CoPb8 (space group P-62m), on the lattice of CoIn8 by DFT-PBEsol → nearest-neighbor distance averaged over all atoms 2.829 Å, mean distance between the Pb site and its first-shell neighbors 3.075 Å
triclinic C4H4TlI3N2 (space group #2) by r2SCAN+D3(BJ) (remark: doubtful) → effective mass of electrons 1.94 m₀
monoclinic Al2InP2Sb (space group #8) by DFT-PBEsol (remark: doubtful) → effective mass of electrons 0.35 m₀
cubic AgNi4Se8 (space group #216) by optB88-vdW → DOS within ~0.4 eV of EF 0.575 states/eV per atom